Calculated properties

Compound & Functional & Energy referenced to the starting point [eV] \\
\hline
Si: the Si(001) surface with 1 C, 2 Si and 2 H added, structure 819178 & PBEsol & -3.12 \\